Simulation summary

Ga2SnGeSe2 [#8] was studied in rVV10, where its ρ equals 4.892 g/cm3, its average nearest-neighbor distance equals 2.552 Å, its average distance from Ge to its 4 nearest neighbors equals 2.562 Å and its average distance from Sn to its 4 nearest neighbors equals 2.612 Å.
Within r²SCAN+D3(BJ), Zr2SnS5Te [#1] is found to have a ρ of 4.332 g/cm3, an average nearest-neighbor distance of 2.572 Å, a unit cell dimension a of 6.435 Å, a unit-cell edge length b of 6.510 Å, a c-axis length of 7.169 Å and an average Zr-site bond length (5 nearest neighbors) of 2.563 Å.